DFT results

| Compound | Space group | Functional | Remark | net magnetization [μB per atom] |
|---|---|---|---|---|
| SrCo2O3 | Cmmm | HSE06 | doubtful | 0.3 |